DFT results

Formula & Symmetry & Case & Functional & Remark & Result \\
\hline
B27 SiTi & - & dilute Pt impurity & r2SCAN & it replaces Si & dissolution energy at saturation 1.41 eV; solute-induced volume change 7.2 Å³ per solute atom \\
Ba$_{3}$O$_{7}$Sc$_{2}$ & I4/mmm, tetragonal & (101) slab, outermost layer a half-occupied layer of Ba, subsurface O, Ba and O & r2SCAN & - & Δz of surface Ba (positive away from the slab center) -0.31 Å \\
Mn$_{0.75}$Fe$_{0.25}$Pt & P4/mmm, tetragonal & randomly substituted solid solution & r2SCAN & One of its two starts of the spins gave no result, and may have been far lower, so its energies are only upper limits & average first-neighbour Fe–Fe interatomic distance 2.67 Å; average first-neighbour Fe–Mn interatomic distance 2.91 Å; average first-neighbour Fe–Pt interatomic distance 2.70 Å; average first-neighbour Mn–Mn interatomic distance 2.90 Å; average first-neighbour Mn–Pt interatomic distance 2.70 Å \\
AlGa$_{3}$O$_{6}$ & R-3, rhombohedral & (01-12) slab, outermost layer 2 O, subsurface GaAl, 2 O and 2 Ga, from the bulk band edges & r2SCAN & - & ionisation energy 8.38 eV \\
CoO$_{6}$Sr$_{2}$Ta & Fm-3m, cubic & native oxygen interstitial & HSE06 & further charges may be stable & E(0/2-) - E$_{VBM}$ 3.23 eV; E$_{CBM}$ - E(0/2-) 0.75 eV \\
GaInO$_{4}$Zn & P2/m, monoclinic & pair made of tin replacing gallium and tungsten replacing indium, compositionally ordered alloy & PBE0 & Sn_Ga–W_In(+4) can rearrange into a lower defect; Sn_Ga–W_In(+4) may not be converged; Sn_Ga–W_In(+3) can rearrange into a lower defect & E(4+/3+) - E$_{VBM}$ 2.20 eV \\
spinel O$_{4}$Rh$_{2}$Zn & - & hydrogen interstitial defect & HSE06 & - & E(1+/0) - E$_{VBM}$ 1.82 eV; E$_{CBM}$ - E(1+/0) 1.08 eV; E(0/1-) - E$_{VBM}$ 2.53 eV; E$_{CBM}$ - E(0/1-) 0.37 eV \\
LuCo2Ge2 & I4/mmm & (001) surface, ending in half a plane of Lu over Ge & r2SCAN & - & surface energy 1.50 J/m2 \\
In$_{2}$MgSe$_{4}$ & R-3m, rhombohedral & - & HSE06 & - & computed monolayer energy gap 1.67 eV \\
sinoite (N$_{2}$OSi$_{2}$) & - & pair made of an oxygen antisite on the nitrogen site and a vacancy on the nitrogen sublattice & r2SCAN & O_N–v_N(+4) can rearrange into a lower defect; O_N–v_N(+4) may not be converged; at or just beyond a band edge in HSE06 & E(4+/2+) - E$_{VBM}$ -0.91 eV \\
Bi1.733Ga0.267Te3 & R-3m & random alloy & r²SCAN+rVV10 & - & mixing energy per atom (ΔE$_{mix}$) 6.6 meV per atom; symmetric Margules parameter W 0.144 eV per shared site; crystallographic density D$_{x}$ 7.30 g/cm^3; excess volume relative to Vegard's law 2.7 % \\
Mn$_{2}$Si$_{2}$Y & I4/mmm, tetragonal & (001) slab, outermost layer Y, subsurface Si & r2SCAN & - & WF 3.03 eV \\
wurtzite GaN & P6$_{3}$mc, hexagonal & pair made of aluminum replacing gallium and cadmium replacing gallium & r2SCAN & - & binding energy (positive means attraction) for Al$_\text{Ga}^{0}$ + Cd$_\text{Ga}^{0}$ -> (Al$_\text{Ga}$–Cd$_\text{Ga}$)$^{0}$ 0.04 eV; binding energy (positive means attraction) for Al$_\text{Ga}^{0}$ + Cd$_\text{Ga}^{1-}$ -> (Al$_\text{Ga}$–Cd$_\text{Ga}$)$^{1-}$ 0.05 eV \\
O$_{4}$TaY & P2$_{1}$/c, monoclinic & (001) slab, outermost layer O, subsurface O and YTa & r2SCAN & - & surface energy 1.27 J/m2 \\
sphalerite-type CdTe & - & cadmium divacancy & HSE06 & v_Cd–v_Cd(0) can rearrange into a lower defect; the host may rearrange around v_Cd–v_Cd(0); v_Cd–v_Cd can rearrange into a lower defect & E(0/2-) - E$_{VBM}$ 0.79 eV; E$_{CBM}$ - E(0/2-) 0.72 eV \\
O$_{6}$P$_{2}$Pt & Pmna, orthorhombic & nitrogen replacing oxygen, Wyckoff position 4g (0.25, 0.35, 0.25), chemical potential limit giving the lowest defect formation energy & r²SCAN with HSE06 band edges & further charges may be stable & defect formation enthalpy with the Fermi energy at midgap 2.23 eV \\